amorphous InGaZnO_x (In/Ga/Zn molar ratio 1/1/4), Ga atom (bonded to 4 O; 3.60 Å from the defect) at an O vacancy (charge 0; the missing O was bonded to 2 In and 2 Zn; nearest metals In at 1.5 Å, Zn at 1.8 Å, Zn at 2.2 Å, Ga at 3.0 Å and In at 3.1 Å)
functional: r2SCAN
remark: not checked against measurements; a learned potential made the glass; with the core hole its sign may differ
initial-state Ga 1s binding-energy shift (relative to its element's mean in the defect-free film): 0.11 eV
initial-state Ga 1s binding-energy shift (relative to the same atom without the defect): -0.07 eV